DFT results

PET-OMat-S (machine-learned potential) run on monoclinic Cu2Al2Se3Te (space group No. 5) finished: heat of formation = -0.54 eV per atom